Computed values

| Crystal | Space group | Functional | Electron effective mass in the ab plane [m0] |
|---|---|---|---|
| CsNiGaF6 | P312 | r²SCAN+U | 22 |